Simulation summary

formula  case  method  remark  result
a free-standing (101) film of 5 cation layers cut from non-polar orthorhombic (Pbcn) HfO2  indexed on a 4.9 × 5.7 × 5.2 Å cell, bare  r2SCAN+rVV10  not checked against measurements  magnitude of the lateral cation–anion polar displacement at the film's mid-thickness 0.062 Å; mid-film cation–anion polar displacement (out-of-plane magnitude) 0.000 Å
elementary step CH2CHO* + * → CHCHO* + H* on Mo(321)  -  harmonic transition-state theory on r2SCAN+rVV10//rev-vdW-DF2  the same calculation in rev-vdW-DF2 missed its lab check on barriers  log₁₀ of the forward rate constant kf (s⁻¹) at 200 °C 8.9; log₁₀ of the forward rate constant kf (s⁻¹) at 300 °C 9.6; log₁₀ of the forward rate constant kf (s⁻¹) at 400 °C 10.2; log10 of the backward rate constant in site⁻¹ s⁻¹ at 300 °C and unit coverages 3.8
gas-phase reaction TeCl(NHMe) → TeCl + NHMe  -  a collision-limit estimate on ωB97M(2)//PBE0-D3(BJ)  not checked against measurements; spin-orbit coupling is treated only roughly  upper bound on log10(k∞/s⁻¹) at 200 °C -6.6; upper bound on log10(k∞/s⁻¹) at 300 °C -2.4; upper bound on log10(k∞/s⁻¹) at 400 °C 0.6
anatase polymorph of TiO2  C2/c film, (112) orientation, biaxial strain of +2%, a ≤ b along the ideal anatase axes  GGA-PBEsol  the same calculation in r2SCAN+rVV10 missed its lab check; r2SCAN+rVV10 missed a lab check of how strain shifts anatase's soft mode  soft-mode wavenumber along a 212 1/cm; soft-mode wavenumber along b 212 1/cm; soft phonon frequency for polarization along c 315 1/cm; fraction of the a-axis ionic permittivity due to the soft mode 0.47; Δε_soft/ε_ion along b 0.47; relative weight of the soft mode in the phonon part of the permittivity (E ∥ c) 0.96
the gas-phase dissociation InMe3(thf)⁺ → InMe2(thf)⁺ + CH3  thf: tetrahydrofuran  ωB97M-V//ωB97X-D3(BJ)  not checked against measurements  E_diss at 0 K 0.39 eV
amorphous oxide of In and Ga in the atomic ratio 1:2  In atom (bonded to 5 O; 3.64 Å from the defect) at an O vacancy (charge 0; the missing O was bonded to 4 In; nearest metals In at 1.9 Å, In at 2.1 Å, In at 2.2 Å, Ga at 3.3 Å and In at 3.6 Å)  r²SCAN  not checked against measurements; a learned potential made the glass; with the core hole its sign may differ  initial-state In 1s core-level binding energy shift relative to the In average in the defect-free film -0.04 eV; In 1s BE shift (initial state only, same atom, defective minus pristine) 0.11 eV
tBuOH adsorbed on Ru(0001), with a full layer of H in fcc hollows  adsorbed as the whole molecule, 0.99 per square nanometre  vdW-DF2  not checked against measurements  adsorption energy (negative if bound) -0.35 eV
amorphous InGaZnO4  Ga atom (bonded to 4 O; to 5 O without the defect; 3.22 Å from the defect) at an O vacancy holding one H (charge -1; as H on metal; the missing O was bonded to 1 In, 1 Ga and 1 Zn; nearest metals Ga at 1.8 Å, Zn at 2.1 Å, In at 2.6 Å, Zn at 2.7 Å and Zn at 3.3 Å)  HSE06 on r2SCAN geometries  such values missed their lab check; a learned potential made the glass; it may ionize in a larger cell; metals trap two of the electrons, and in HSE06 such forms are almost never as stable as charge +1; includes a lasting rearrangement of the glass  C_Q(⁷¹Ga) 18.7 MHz